{"compound": "(2×1)-reconstructed Si(100) surface with one Cl per dimer atom, of which 0.8 per nm² are then replaced with F", "system": "recoil ejection of F from the surface, 1.18 nm² slab at 0 K, F launched at 6.88 eV along the outward normal from 0.44 Å below the top atom, 1 bond to substrate Si, single run", "method": "r2SCAN molecular dynamics", "kinetic energy of the F along the normal (at 6.75 fs) [eV]": 5.20, "kinetic energy of the F along the normal (at 14.91 fs) [eV]": 3.26, "kinetic energy of the F along the normal (at 25.34 fs) [eV]": 1.87, "kinetic energy of the F along the normal (at 36.36 fs) [eV]": 1.23, "kinetic energy of the F along the normal (at 52.53 fs) [eV]": 0.83}